First-principles data

We ran BLYP on Ta4AlC3 [P63/mmc] (remark: the same as without the splitting, since it is a metal in BLYP) and found that its highest vibrational frequency at Γ including longitudinal-transverse optical splitting is 638 cm^-1.